Within DFT (r2SCAN), an O atom (bonded to 2 In and 1 Ga; to 3 In and 1 Ga without the defect; 3.55 Å from the defect) at interstitial H (charge -1; as a hydroxyl; nearest metals Zn at 2.5 Å, Ga at 2.6 Å, In at 2.7 Å, Zn at 2.8 Å and Ga at 3.0 Å) in low-density a-InGaZnO4 (ρ = 5.53 g/cm³) (remark: not checked against measurements; a learned potential made the glass; the structure isn't a minimum in HSE06; metals trap two of the electrons, and in HSE06 such forms are almost never as stable as charge +1; includes a lasting rearrangement of the glass; without the cell's charged background, about 0.2 eV higher per unit of positive charge; with the core hole its sign may differ) is found to have an initial-state O 1s core-level binding energy shift relative to the O average in the defect-free film of -0.44 eV and an initial-state O 1s core-level binding energy shift relative to the same atom in the defect-free structure of -0.04 eV.